hexagonal-diamond germanium [No. 194], (11-20)-oriented surface, H-capped slab of thickness 6.1 Å by GGA-PBEsol => electron affinity χ 3.13 eV
Sn2GeSeTe2 [No. 156], (11-20)-oriented surface, t_film = 6.5 Å by HSE06@PBE => electron affinity χ 4.01 eV
wurtzite gallium antimonide, (10-10)-oriented surface, t_film = 14.9 Å by GGA-PBEsol => electron affinity χ 4.07 eV; vs measured: GaSb (F-43m): electron affinity 4.06 eV (approximate value)
antimony phosphide [No. 39], 2D form, 2-layer slab by PBE+D3(BJ) (remark: doubtful) => electron affinity χ 3.75 eV
Bi2Sb2SeS5, 2D form by GGA-PBE (remark: doubtful) => electron affinity χ 5.30 eV
4H-silicon carbide, (10-10)-oriented surface, H-capped slab of thickness 10.7 Å by DFT-LDA => electron affinity χ 2.33 eV
ordered WS1.5Se0.5 [No. 10], 2D form, 1-layer by PBE0@PBE (remark: doubtful) => electron affinity χ 3.29 eV
Al4P2AsSb [No. 160], (11-20)-oriented surface, t_film = 8.0 Å by GGA-PBEsol => electron affinity χ 4.37 eV
ordered Cd0.25Zn0.75O [No. 8], (010)-oriented surface, t_film = 8.3 Å by GGA-PBE => electron affinity χ 4.66 eV
ordered Hf0.5Zr0.5S2 [No. 119], (100)-oriented surface, t_film = 5.1 Å by r²SCAN => electron affinity χ 4.89 eV
rock-salt silver chloride [No. 225], (001)-oriented surface, t_film = 10.9 Å by DFT-LDA => electron affinity χ 4.88 eV; vs measured: AgCl (Fm-3m): electron affinity 3 eV
ordered Mg0.5Cd0.5I2, neutral antisite Mg on the Cd sublattice (Mg_Cd) in a sheet, 36 atoms per supercell by r²SCAN => electron affinity χ 3.67 eV
Mo3SSe3Te2 [No. 8], 2D form, 2-layer slab by PBE+D3(BJ) (remark: doubtful) => electron affinity χ 3.98 eV
Ga2TeSe [P3m1], sheet, 3 layers by r²SCAN (remark: doubtful) => electron affinity χ 4.74 eV
orthorhombic CaCl2 [Pnnm], (001) surface, 8.2 Å film by rSCAN => electron affinity χ 1.70 eV
NaBiSe2 [No. 227], (001)-oriented surface, t_film = 15.1 Å by GGA-PBEsol => electron affinity χ 3.61 eV
ZnTe, (10-10) film, about 11 Å thick, with Se for the outermost Te by PBE+D3 => electron affinity χ 4.09 eV
GeBi2Te4, 2D form, in-plane strain ε_xx = ε_yy = +3% by r²SCAN+rVV10 (remark: doubtful) => electron affinity χ 4.70 eV
α-cadmium sulfate, (100)-oriented surface, t_film = 6.6 Å by PBE+D3(BJ) => electron affinity χ 4.50 eV
magnesium oxide, film, in (10-10) orientation,, film thickness ~14 Å by HSE06@PBE => electron affinity χ 2.27 eV
MgPbSSe [No. 160], (11-20)-oriented surface, t_film = 4.0 Å by PBE0@PBE => electron affinity χ 2.28 eV
rock-salt tin telluride, (001)-oriented surface, t_film = 9.6 Å by GGA-PBE => electron affinity χ 3.88 eV; vs measured: SnTe (cubic, Fm-3m): electron affinity 4.5 eV (298 K)
rubidium trisulfide [No. 36], (100)-oriented surface, t_film = 7.6 Å by HSE06@PBE => electron affinity χ 2.35 eV
ordered Sn0.5Ge0.5 [No. 216], (110)-oriented surface, H-capped slab of thickness 4.4 Å by GGA-PBE => electron affinity χ 3.53 eV